amorphous phase of InGaZnO4 (270 K/ps quench), Ga atom (bonded to 4 O; 3.36 Å from the defect) at an O vacancy (charge 0; the missing O was bonded to 2 In and 1 Ga; nearest metals In at 1.0 Å, In at 2.2 Å, Ga at 2.9 Å, Ga at 3.4 Å and Zn at 3.7 Å) by r²SCAN (remark: such values missed their lab check; a learned potential made the glass; the structure isn't a minimum in HSE06) → NQCC C_Q for Ga-71 -7.9 MHz, quadrupole asymmetry parameter η 0.80